DFT results

ordered BiSbSe₁.₅Te₁.₅ (R3m, no. 160) (uniaxial strain ε = +1% along [11-20]) was studied in PBE+D3(BJ), where its cell parameter along the c axis equals 58.03 angstrom, its ρ_calc equals 7.124 g cm⁻³, its mean nearest-neighbour distance equals 2.981 angstrom, its min. Sb–1NN distance equals 2.980 angstrom, its maximum distance from Sb to its first-shell neighbors equals 3.023 angstrom and its ⟨ε⊥⟩ equals -0.333 %.
Ba₂H₃NS₆ (P-62m, no. 189) was studied in DFT (PBE), where its formation energy equals -0.63 eV per atom.